First-principles data

the Cr-Ir compound CrIr2 (space group C2/m) was studied in GGA-PBEsol, where its density of states within about 0.2 eV of the Fermi energy equals 0.914 states/eV per atom, its shear modulus (VRH average) equals 201.1 GPa, its Young's modulus (Voigt–Reuss–Hill average) equals 507.7 GPa, its ν_VRH equals 0.262, its longitudinal sound speed in the polycrystalline material equals 5.823 km/s and its transverse wave speed c_T in a polycrystalline solid equals 3.306 km/s. Within GAM, MoIrCo5Al (space group Amm2) (-1% biaxial strain in the (100) plane) (remark: doubtful: the average over energy may be far from the value at the Fermi level itself, and can even change the other way) is found to have a density of states within about 0.2 eV of the Fermi energy of 1.368 states/eV per atom. Within GGA-PBEsol, the Fe-Sn compound Fe7Sn (space group I4/mmm) is found to have a density of states within about 0.2 eV of the Fermi energy of 0.860 states/eV per atom, a spin polarization ratio near the Fermi energy of -9.51 % and a largest local magnetic moment (spin contribution) of 2.443 μB. Within TM, Nb2C (niobium carbide) (space group P-3m1) (+2.25% (10-10) biaxial strain) is found to have a density of states within about 0.2 eV of the Fermi energy of 0.407 states/eV per atom, a mean magnitude of the group velocity on the Fermi surface of 3.871 10⁵ m/s, an E(ε) − E(0) of 14.24 meV per atom and an average in-plane stress (σ_xx + σ_yy)/2 (tensile > 0) of 7.651 GPa.